polar orthorhombic (Pca21) HfO2 with uncompensated vacancies on 3.12% of the O sites, stress-free, Hf32O62 cell | r²SCAN+rVV10 | average Bader charge per Hf atom 2.65 e | average Bader charge per O atom -1.37 e
orthorhombic Pbcn HfO$_{2}$, clamped to the polar phase's (011) plane at +2% biaxial strain, in its own lowest orientation | r²SCAN+rVV10 | average Bader charge per Hf atom 2.74 e | average Bader charge per O atom -1.37 e
anion-doped polar o-HfO$_{2}$ with 3.12% of the anion sites occupied by N and 1.56% of the O sites vacant as charge compensation, stress-free, Hf32O61N2 cell | r²SCAN+rVV10 | average Bader charge per Hf atom 2.72 e | average Bader charge per O atom -1.37 e | average Bader charge per N atom -1.73 e
non-polar orthorhombic (Pbcn) HfO2 with uncompensated vacancies on 3.12% of the O sites, clamped to the polar phase's (001) plane at 0% biaxial strain, in its own lowest orientation, Hf32O62 cell | r²SCAN+rVV10 | average Bader charge per Hf atom 2.66 e | average Bader charge per O atom -1.37 e
P42/nmc tetragonal modification of Hf$_{0.5}$Zr$_{0.5}$O$_{2}$, clamped to the polar phase's (001) plane at 0% biaxial strain, in its own lowest orientation, one quasi-random Hf16Zr16O64 cell | r²SCAN+rVV10 | average Bader charge per Hf atom 2.74 e | average Bader charge per Zr atom 2.70 e | average Bader charge per O atom -1.36 e
o-HfO$_{2}$ (Pca2₁, polar) with 1.56% of O sites vacant and uncompensated, clamped to the polar phase's (111) plane at 0% biaxial strain, in its own lowest orientation, Hf32O63 cell | r²SCAN+rVV10 | average Bader charge per Hf atom 2.69 e | average Bader charge per O atom -1.37 e
P42/nmc-phase Hf$_{0.5}$Zr$_{0.5}$O$_{2}$ with 3.12% O-site vacancies left uncompensated, clamped to the polar phase's (111) plane at +2% biaxial strain, in its own lowest orientation, one quasi-random Hf16Zr16O62 cell | r²SCAN+rVV10 (remark: the tetragonal cell is distorted, and is tetragonal only on average) | average Bader charge per Hf atom 2.73 e | average Bader charge per Zr atom 2.55 e | average Bader charge per O atom -1.36 e
antipolar orthorhombic (Pbca) Hf0.75Zr0.25O2 with uncompensated vacancies on 1.56% of the O sites, stress-free, one quasi-random Hf24Zr8O63 cell | r²SCAN+rVV10 | average Bader charge per Hf atom 2.72 e | average Bader charge per Zr atom 2.56 e | average Bader charge per O atom -1.36 e
anion-doped polar o-HfO$_{2}$ with 9.38% of the anion sites occupied by N and 4.69% of the O sites vacant as charge compensation, stress-free, Hf32O55N6 cell | r²SCAN+rVV10 | average Bader charge per Hf atom 2.69 e | average Bader charge per O atom -1.37 e | average Bader charge per N atom -1.78 e
tetragonal (P42/nmc) Hf0.5Zr0.5O2 with uncompensated vacancies on 1.56% of the O sites, stress-free, one quasi-random Hf16Zr16O63 cell | r²SCAN+rVV10 | average Bader charge per Hf atom 2.74 e | average Bader charge per Zr atom 2.62 e | average Bader charge per O atom -1.36 e
tetragonal (P42/nmc) HfO2 with N on 1.56% of the anion sites and F on 1.56% of the anion sites, stress-free, Hf32O62NF cell | r²SCAN+rVV10 | average Bader charge per Hf atom 2.73 e | average Bader charge per O atom -1.37 e | average Bader charge per F atom -0.81 e | average Bader charge per N atom -1.75 e
orthorhombic antipolar Hf$_{0.25}$Zr$_{0.75}$O$_{2}$ (space group No. 61, Pbca) containing uncompensated oxygen vacancies on 3.12% of the O sublattice, stress-free, one quasi-random Zr24Hf8O62 cell | r²SCAN+rVV10 | average Bader charge per Hf atom 2.73 e | average Bader charge per Zr atom 2.59 e | average Bader charge per O atom -1.35 e
P42/nmc tetragonal modification of Hf$_{0.25}$Zr$_{0.75}$O$_{2}$, stress-free, one quasi-random Zr24Hf8O64 cell | r²SCAN+rVV10 | average Bader charge per Hf atom 2.74 e | average Bader charge per Zr atom 2.70 e | average Bader charge per O atom -1.35 e
polar orthorhombic (Pca21) Hf0.5Zr0.5O2 with uncompensated vacancies on 1.56% of the O sites, (001) film at -2% biaxial strain, one quasi-random Hf16Zr16O63 cell | r²SCAN+rVV10 | average Bader charge per Hf atom 2.72 e | average Bader charge per Zr atom 2.61 e | average Bader charge per O atom -1.35 e
o-Hf$_{0.25}$Zr$_{0.75}$O$_{2}$ (Pca2₁, polar) with 1.56% of O sites vacant and uncompensated, stress-free, one quasi-random Zr24Hf8O63 cell | r²SCAN+rVV10 | average Bader charge per Hf atom 2.73 e | average Bader charge per Zr atom 2.64 e | average Bader charge per O atom -1.35 e
antipolar orthorhombic (Pbca) Hf0.5Zr0.5O2 with N on 9.38% of the anion sites and compensating vacancies on 4.69% of the O sites, stress-free, one quasi-random Hf16Zr16O55N6 cell | r²SCAN+rVV10 | average Bader charge per Hf atom 2.70 e | average Bader charge per Zr atom 2.63 e | average Bader charge per O atom -1.36 e | average Bader charge per N atom -1.77 e
polar orthorhombic (Pca21) Hf0.5Zr0.5O2 with S on 3.12% of the anion sites, stress-free, one quasi-random Hf16Zr16O62S2 cell | r²SCAN+rVV10 | average Bader charge per Hf atom 2.71 e | average Bader charge per Zr atom 2.68 e | average Bader charge per O atom -1.35 e | average Bader charge per S atom -1.15 e
non-polar orthorhombic (Pbcn) HfO2 with Se on 6.25% of the anion sites, stress-free, Hf32O60Se4 cell | r²SCAN+rVV10 | average Bader charge per Hf atom 2.69 e | average Bader charge per O atom -1.36 e | average Bader charge per Se atom -1.12 e
orthorhombic Pbcn Hf$_{0.75}$Zr$_{0.25}$O$_{2}$, stress-free, one quasi-random Hf24Zr8O64 cell | r²SCAN+rVV10 | average Bader charge per Hf atom 2.74 e | average Bader charge per Zr atom 2.71 e | average Bader charge per O atom -1.37 e
polar orthorhombic (Pca21) Hf0.5Zr0.5O2 with S on 6.25% of the anion sites, stress-free, one quasi-random Hf16Zr16O60S4 cell | r²SCAN+rVV10 | average Bader charge per Hf atom 2.70 e | average Bader charge per Zr atom 2.65 e | average Bader charge per O atom -1.35 e | average Bader charge per S atom -1.15 e
o-Hf$_{0.5}$Zr$_{0.5}$O$_{2}$ (Pca2₁, polar) with 4.69% of O sites vacant and uncompensated, stress-free, one quasi-random Hf16Zr16O61 cell | r²SCAN+rVV10 | average Bader charge per Hf atom 2.70 e | average Bader charge per Zr atom 2.49 e | average Bader charge per O atom -1.36 e
non-polar orthorhombic (Pbcn) HfO2 with uncompensated vacancies on 1.56% of the O sites, stress-free, Hf32O63 cell | r²SCAN+rVV10 | average Bader charge per Hf atom 2.70 e | average Bader charge per O atom -1.37 e